crystal, space group, theory, remark, E_form [eV per atom]
HfAgGe2, No. 129, BEEF-vdW, -, -0.23
RbZn4As3, P4/mmm, MACE-MPA-0 (machine-learned potential), -, -0.30
Na2AgAuTe2, No. 38, DFT-PBEsol, -, -0.48
Mg5FeS6, C2/m, DFT-r2SCAN, -, -1.45
LaAu, No. 194, MACE-MPA-0 (machine-learned potential), -, -0.72
Hf3Ta2AlC2, P3m1, PET-OMat-S (machine-learned potential), -, -0.52
Na2TiF6, P-31m, RPA@r2SCAN, doubtful: it includes the strain energy of another functional's geometry, -3.32
HfTiSnS6, P3m1, rev-vdW-DF2, -, -1.21